{"formula": "Ca-doped m-Hf0.5Zr0.5O2 (P21/c), 3.12 cat% Ca, with 1.56% compensating O vacancies", "case": "clamped to the polar phase's (001) plane at +2% biaxial strain, in its own lowest orientation, one quasi-random Zr16Hf15CaO63 cell", "xc": "r²SCAN+rVV10", "remark": "not checked against measurements", "pseudocubic short-axis length [Å]": 5.146, "middle pseudocubic lattice parameter [Å]": 5.146, "longest pseudocubic lattice parameter [Å]": 5.358}
{"formula": "polar o-ZrO2 with 3.12% of the cations replaced by Mg and 1.56% of the O sites left vacant as compensation", "case": "clamped to the polar phase's (001) plane at +1% biaxial strain, in its own lowest orientation, one quasi-random Zr31MgO63 cell", "xc": "DFT (LDA)", "remark": "not checked against measurements", "pseudocubic short-axis length [Å]": 4.985, "middle pseudocubic lattice parameter [Å]": 5.064, "longest pseudocubic lattice parameter [Å]": 5.255}
{"formula": "P42/nmc tetragonal Hf0.5Zr0.5O2, B on 6.25% of cation sites, compensating O vacancies on 1.56% of O sites", "case": "stress-free, one quasi-random Hf15Zr15B2O63 cell", "xc": "DFT (LDA)", "remark": "not checked against measurements; the tetragonal cell is distorted, and is tetragonal only on average", "pseudocubic short-axis length [Å]": 5.026, "middle pseudocubic lattice parameter [Å]": 5.029, "longest pseudocubic lattice parameter [Å]": 5.101}
{"formula": "Ti:HfO2 in the non-polar Pbcn phase, 6.25% Ti on cation sites", "case": "clamped to the polar phase's (001) plane at -3% biaxial strain, in its own lowest orientation, one quasi-random Hf30Ti2O64 cell", "xc": "DFT (PBEsol)", "remark": "not checked against measurements", "pseudocubic short-axis length [Å]": 4.849, "middle pseudocubic lattice parameter [Å]": 5.062, "longest pseudocubic lattice parameter [Å]": 5.777}
{"formula": "monoclinic (P21/c) Hf0.5Zr0.5O2 with Eu on 18.8% of the cation sites and compensating vacancies on 4.69% of the O sites", "case": "stress-free, one quasi-random Hf13Zr13Eu6O61 cell", "xc": "DFT (LDA)", "remark": "not checked against measurements", "pseudocubic short-axis length [Å]": 5.158, "middle pseudocubic lattice parameter [Å]": 5.185, "longest pseudocubic lattice parameter [Å]": 5.286}
{"formula": "tetragonal ZrO2:Si,Sn (P42/nmc, 6.25% Si and 6.25% Sn relative to all cations)", "case": "stress-free, one quasi-random Zr28Si2Sn2O64 cell", "xc": "DFT (PBEsol)", "remark": "not checked against measurements; the tetragonal cell is distorted, and is tetragonal only on average", "pseudocubic short-axis length [Å]": 5.045, "middle pseudocubic lattice parameter [Å]": 5.057, "longest pseudocubic lattice parameter [Å]": 5.235}
{"formula": "ZrO2 + 3.12 at.% Y + 3.12 at.% Ta (cation basis), orthorhombic Pbca, antipolar", "case": "stress-free, one quasi-random Zr30YTaO64 cell", "xc": "DFT (PBEsol)", "remark": "not checked against measurements", "pseudocubic short-axis length [Å]": 5.026, "middle pseudocubic lattice parameter [Å]": 5.075, "longest pseudocubic lattice parameter [Å]": 5.250}
{"formula": "Pbcn-phase Hf0.5Zr0.5O2 with In and Ta substituting 6.25% and 6.25% of the cations, respectively", "case": "stress-free, one quasi-random Hf14Zr14In2Ta2O64 cell", "xc": "DFT (PBEsol)", "remark": "not checked against measurements", "pseudocubic short-axis length [Å]": 4.931, "middle pseudocubic lattice parameter [Å]": 5.199, "longest pseudocubic lattice parameter [Å]": 5.709}
{"formula": "monoclinic (P21/c) HfO2", "case": "clamped to the polar phase's (111) plane at 0% biaxial strain, in its own lowest orientation", "xc": "DFT (LDA)", "remark": "not checked against measurements; the monoclinic phase is strongly distorted", "pseudocubic short-axis length [Å]": 5.012, "middle pseudocubic lattice parameter [Å]": 5.120, "longest pseudocubic lattice parameter [Å]": 5.333}
{"formula": "tetragonal HfO2:Al,V (P42/nmc, 6.25% Al and 6.25% V relative to all cations)", "case": "stress-free, one quasi-random Hf28Al2V2O64 cell", "xc": "DFT (r2SCAN)", "remark": "not checked against measurements; the tetragonal cell is distorted, and is tetragonal only on average", "pseudocubic short-axis length [Å]": 5.038, "middle pseudocubic lattice parameter [Å]": 5.060, "longest pseudocubic lattice parameter [Å]": 5.207}
{"formula": "P42/nmc tetragonal HfO2, Al on 12.5% of cation sites, compensating O vacancies on 3.12% of O sites", "case": "clamped to the polar phase's (111) plane at +2% biaxial strain, in its own lowest orientation, one quasi-random Hf28Al4O62 cell", "xc": "DFT (PBEsol)", "remark": "not checked against measurements; the tetragonal cell is distorted, and is tetragonal only on average", "pseudocubic short-axis length [Å]": 5.055, "middle pseudocubic lattice parameter [Å]": 5.057, "longest pseudocubic lattice parameter [Å]": 5.225}
{"formula": "Sc:ZrO2 in the antipolar Pbca phase, 6.25 cation% Sc, with compensating V_O on 1.56% of O sites", "case": "clamped to the polar phase's (001) plane at -1% biaxial strain, in its own lowest orientation, one quasi-random Zr30Sc2O63 cell", "xc": "DFT (r2SCAN)", "remark": "not checked against measurements", "pseudocubic short-axis length [Å]": 5.020, "middle pseudocubic lattice parameter [Å]": 5.130, "longest pseudocubic lattice parameter [Å]": 5.223}